First-principles data

Formula  Case  Theory  Remark  (+1/-1) CTL below the CBM [eV]
Cl_O defect in amorphous InGaZnO$_{4}$  O site with Zn–O = 1.91 Å and In–O = 2.16, 2.16, 2.29 Å before defect formation  r²SCAN  a learned potential made the glass; not checked against measurements; one site in one model; in a larger cell the conduction band may take its electrons  -1.11